{"compound": "La2RuAl8", "space_group": "P4/mmm, #123", "method": "PBE", "heat of formation [eV per atom]": -0.4}
{"compound": "ScTaO4", "space_group": "Cmc2_1, #36", "method": "LDA", "remark": "doubtful: it includes the strain energy of another functional's geometry", "heat of formation [eV per atom]": -3.4}